bare RuAl(110), surface Ru atom (bonded to H, 6 Al and 4 Ru, and to C of the adsorbate; level with the adsorbate-free surface's top heavy atom; one of 2 alike) beside intact adsorbed CoCp2, coverage 1.00 per nm² by RPBE ΔSCF on r²SCAN+rVV10 geometries (remark: its lab check passed, but had no case like this; partly dissociated, with a bond stretched by over 18%; its calibration, in a metal, may not carry over; at best metastable, as a reacted form is lower) -> Ru 3d5/2 XPS peak position on a Fermi-referenced binding-energy scale calibrated with one measured line 278.99 eV
O(2×2)/Ru(0001) surface with hcp-site O at 1/4 ML coverage, surface Ru atom (bonded to H and 9 Ru; 1.2 Å below the adsorbate-free surface's top heavy atom) beside the adsorbed product of the step N2H4 → NHNH2* + H* (N2H4 dissociates at a bond to H), coverage 0.99 per nm² by RPBE ΔSCF on r²SCAN+rVV10 geometries (remark: the product may have lower forms) -> Ru 3d5/2 XPS peak position on a Fermi-referenced binding-energy scale calibrated with one measured line 279.54 eV, binding energy offset of the ruthenium 3d5/2 photoemission peak from the substrate's own peak -0.45 eV